DFT results

* HfWTi2C4 (space group R-3m, No. 166), N-on-C substitution (NC) (next to 3 Hf and 3 Ti), 1 of 16 replaced: r²SCAN (remark: doubtful: the cells may differ in a second way, such as a distortion that only some of them made, so their differences needn't come from the stated change) density of states within about 0.4 eV of the Fermi energy 0.222 states/eV per atom
* NaAuO2 (space group Cmcm), (100) surface, 7.2 Å film: HISS E_vac − E_VBM 6.2 eV
* ScAl2B3N6 (space group P31m, No. 157): HSEsol computed E_gap 4.8 eV
* Sc4FeRh3 (space group I4/mmm), (100) surface, 6.7 Å film: HSE (remark: doubtful: it includes the strain energy of another functional's geometry) E_surf 1.6 J/m^2
* NiAgAl2 (space group P4/mmm, No. 123), (110)-oriented surface, 10.2 Å thick: GGA-PBEsol (remark: doubtful) E_vac − EF 4.7 eV
* PtIn2, (101)-cut slab, approximately 11 Å thick, with Cd on the outermost In sites: HSE12 density of states within about 0.2 eV of the Fermi energy 0.382 states/eV per atom
* Li2BeGe (space group F-43m, No. 216): LDA atomic volume 12 A^3/atom
* CdO (space group Fm-3m), Br substituting for O, 1 in 16: r²SCAN substitutional energy 3.0 eV